{"formula": "nickel monoxide (NiO)", "sg": "P6_3/mmc", "xc": "r2SCAN+rVV10", "largest local moment [μ_B]": 1.55, "magnetization [T]": 0.00, "FM stabilisation energy against the most favourable competing order [meV per magnetic atom]": -137, "lab value": "NiO (Fm-3m): ordered moment 1.77 μB (for Ni)"}
{"formula": "Co3Ni3Cu", "sg": "P2/m", "xc": "r²SCAN", "remark": "the magnetic order is undecided", "largest local moment [μ_B]": 2.04, "magnetization [T]": 0.00, "unsigned degree of spin polarisation at EF [%]": 0.00, "FM stabilisation energy against the most favourable competing order [meV per magnetic atom]": -1}